First-principles data

BiSbTe$_3$ [P2/m], As replacing Sb (As$_{\mathrm{Sb}}$), an ordered alloy
functional: r²SCAN+rVV10
Bader charge of the As atom (defect charge 0): 0.22 e